DFT results

crystal	symmetry	system	expt.	theory	remark	result
Li2GaAlO4	P-3m1	-	-	MACE-MPA-0 (machine-learned potential)	without LO-TO splitting	maximum zone-center phonon frequency (no LO-TO splitting) 902 cm^-1
ordered Mg0.5Zn0.5SnH3	Amm2, No. 38	-	-	SCAN	-	calculated electronic band gap 0.00 eV
ordered Hf0.25Zr0.75O2	Pmmm, No. 47	-	-	LAK	doubtful	effective mass of electrons 0.84 m_0
shandite-type Ni3Tl2S2	-	+3% equibiaxial strain in (10-10)	-	GGA-PBEsol	-	near-Fermi-level density of states (DOS, window half-width ≈ 0.2 eV) 0.660 states/eV per atom; energy relative to the unstrained structure 8.365 meV per atom; mean biaxial stress (tension positive) 2.561 GPa
PdCo2RuGe2	P-6m2	at 5 GPa	-	GGA-PBE	-	atomic volume 13.1 Å^3/atom
AuAgHg2	Fm-3m	-	-	GGA-PBE	-	atomic volume 20.4 Å^3/atom
alpha-GeTe	R3m, No. 160	+1.6% biaxial (11-20) strain at constant perpendicular cell length	unstrained GeTe (rhombohedral, R3m): highest zone-centre phonon = 122 cm⁻¹ (A1 mode, Raman)	GGA-PBEsol	without LO-TO splitting	maximum zone-center phonon frequency (no LO-TO splitting) 129 cm^-1
TlKPb2I6	P4/mmm	on the lattice of CsKPb2I6	-	HSE	-	calculated electronic band gap 1.97 eV
YGaTl	P-62m, No. 189	-	-	SevenNet-l3i5 (machine-learned potential)	-	G_Hill 11.58 GPa; modulus of elasticity (Hill average) 32.84 GPa; c11 82.61 GPa; c12 61.83 GPa; c13 57.27 GPa; c33 81.20 GPa
Sn2SiGeO8	Cmmm	-	-	GGA-PBEsol	-	hole effective mass (harmonic mean over directions) 1.381 m_0; G_Hill 116.6 GPa; modulus of elasticity (Hill average) 298.4 GPa
TaW2Mo	P2/m	+1% uniaxial strain along [010]	-	GGA-PBE	-	atomic volume 16.4 Å^3/atom
BiCrO3	R32	-2% uniaxial strain along [0001]	unstrained BiCrO3 (C2/c): saturation moment per atom = 0.01 μB (in a saturating field, approximate weak net moment of antiferromagnet, below 120 K)	PBE+U	-	net magnetization 0.60 Bohr magnetons per atom
ordered Sn0.2Si0.8	C2, No. 5	constrained to the GeSi4 lattice	-	GGA-PBEsol	-	calculated electronic band gap 0.31 eV
SnCSi2O8	C2	-2.25% biaxial strain in the (001) plane	-	GGA-PBEsol	-	effective mass of electrons 0.66 m_0
Zr6PdZn	Pm-3	-	-	GGA-PBEsol	-	atomic volume 19.8 Å^3/atom
ordered W0.25Mo0.75SSe	P3m1, No. 156	strained +1.8% in shear between [11-20] and [1-100]	-	GFN1-xTB (tight binding)	-	energy relative to the unstrained structure 1.107 meV per atom; shear stress 1.065 GPa
MgAg5VO6	P-31c, No. 163	-	-	PBE+U	-	ΔH_f -1.26 eV atom⁻¹
K6ZnS4	P6_3mc, No. 186	constrained to the K6ZnSe4 lattice	-	LDA	-	calculated lowest direct bandgap 1.587 eV
ordered AlP0.25Sb0.75	Pmm2, No. 25	-1% equibiaxial strain in (001)	-	PBE+D3	-	effective mass of electrons 0.20 m_0
RbScF4	P4/mbm, No. 127	-	-	LDA	-	ΔH_f -3.80 eV atom⁻¹
SrTiO3	R3m, No. 160	-	SrTiO3 (cubic perovskite, Pm-3m): band gap = 3.25 eV	TPSS	-	calculated electronic band gap 2.31 eV
Li2AuAgSn2	P-6m2, No. 187	-1% equibiaxial strain in (0001)	-	PET-OMAD-S (machine-learned potential)	-	atomic volume 18.7 Å^3/atom
B2 MgY	Pm-3m	started as CsCl type	-	r²SCAN	-	Voigt-Reuss-Hill Poisson ratio ν_VRH 0.246
YGaAlN3	Cm	-	-	GGA-PBE	-	smallest first-neighbour distance of nitrogen 1.897 Å; first-shell N bond distance (max.) 2.009 Å
B1 CsCl	-	-1% equibiaxial strain in (001)	unstrained CsCl (Fm-3m): refractive index = 1.534 (at 589 nm, 6-coordinate polymorph); unstrained CsCl (phase not stated): electronic permittivity = 2.6 (from n squared)	GGA-PBEsol	-	lowest Γ-point phonon frequency excluding acoustic modes (imaginary reported as negative) 93.97 cm^-1; mean clamped-ion dielectric constant 2.526; mean long-wavelength refractive index 1.589; linear birefringence (e-ray index minus o-ray index) -0.006
GeTeO4	Cmmm, No. 65	-	-	rSCAN	doubtful: it includes the strain energy of another functional's geometry	ΔH_f -1.22 eV atom⁻¹
geikielite (MgTiO3)	R-3, No. 148	-	band gap = 3.7 eV (geikielite)	HSEsol	-	calculated electronic band gap 5.27 eV
VSn2S6	-	freestanding sheet, in-plane strain: +1%, biaxial	-	GGA-PBEsol	doubtful	net magnetization 0.11 Bohr magnetons per atom
MgAl2H8	-	sheet, +1% biaxial strain in its plane	-	r²SCAN	-	distance between the outermost atomic planes 6.683 Å; smallest first-neighbour distance of aluminum 1.574 Å; first-shell Al bond distance (max.) 1.626 Å
ordered Ga0.5AlIn0.5O3	Cm, No. 8	+2% equibiaxial strain in (001)	-	GGA-PBE	-	first-shell Al bond distance (max.) 2.121 Å; (001) out-of-plane strain -1.465 %
ordered Ge0.75Sn0.25	R3m, No. 160	-	-	SevenNet-0 (machine-learned potential)	-	ΔH_f 0.04 eV atom⁻¹
Ti5NiGe3Si3	Imm2, No. 44	-	-	GGA-PBEsol	-	calculated electronic band gap 0.00 eV